DFT results

r²SCAN run on Sc-Rh-Cu-Zn compound Sc4RhCu2Zn in R-3m, #166 finished: CIE L* = 71, CIELAB a* = 2, CIELAB yellow-blue coordinate b* = 7, C* (CIELAB color) = 7
r²SCAN run on Sr-Au-Zn-Ga compound SrAu2ZnGa in I-4m2, #119 finished: formation energy = -0.59 eV/atom
r²SCAN run on zirconium tin antimonide ZrSnSb in Fddd, #70 finished: volume-normalised absorption cross-section of a small spherical particle in water over 400–700 nm = 11 μm²/μm³, volume-normalised absorption cross-section of a small spherical particle in water over 700–1350 nm = 4.1 μm²/μm³
r²SCAN run on Er-Co-Ga compound ErCoGa5 in P4/mmm, #123 finished: B0 = 99 GPa
r²SCAN+U run on Pb2CoPuO6 in C2/m finished: magnetic moment per atom = 0.50 μB per atom
r²SCAN run on Y-Pd-Cu compound Y6PdCu5 in Cmmm, #65 finished: ρλ figure of merit along the worst transport axis = 14.5 ×10⁻¹⁶ Ω m²
r²SCAN run on Sc-Mg-Pt compound ScMgPt2 in P4/mmm, #123 finished: formation energy = -1.14 eV/atom
r²SCAN run on calcium silver silicide Ca3Ag4Si2 in C2/m, #12 finished: R(450 nm) = 56 %, R(550 nm) = 62 %, R(633 nm) = 58 %, R(650 nm) = 57 %
r²SCAN+rVV10 run on C18H15N3O in P21, #4 finished: Bader volume averaged over C sites = 10.8 Å3, Bader volume averaged over H sites = 6.3 Å3, Bader volume averaged over O sites = 14.6 Å3, Bader volume averaged over N sites = 13.1 Å3
r²SCAN run on strontium indium germanide Sr2In7Ge in P-4m2, #115 finished: average Sr Bader charge = 1.43 e, average In Bader charge = -0.31 e, average Ge Bader charge = -0.67 e
r²SCAN run on Ti8FeCu3 in P4/mmm finished: Re εr at 633 nm wavelength = -0.41, imaginary permittivity ε″ at 633 nm = 32
r²SCAN run on rubidium lanthanum cerium oxide Rb2La2CeO6 in C2/m, #12 finished: calculated bandgap = 2.71 eV